Within DFT (PBEsol), the band of the rock of CH2 bonded to C and N (mixed with the rock of CH3 bonded to C; 2 modes per cell) at the reacting site after the step O-H* + SiMe3(NEt2) → O-SiMe2(NEt2)* + CH4 on amorphous SiO2 surface with 4.1 OH groups per nm² (in-plane cell area of 1.5 nm²) (remark: not checked against measurements; one small patch, and a learned potential made the glass; the product may have lower forms) is found to have an infrared intensity (per cell, field normal to the surface) of 3.0 km/mol.
The band of the antisymmetric C-H stretch of CH3 bonded to Si (2 modes per cell) at the reacting site after the step SiH3CH3(g) → SiH2CH3* + H* (at the two atoms of one dimer (bare Si and bare Si)) on adsorbate-free Si(001)-(2x1) (in-plane cell area of 2.4 nm²) was studied in rev-vdW-DF2 (remark: not checked against measurements; the product may have lower forms), where its infrared intensity (per cell, field normal to the surface) equals 3.2 km/mol.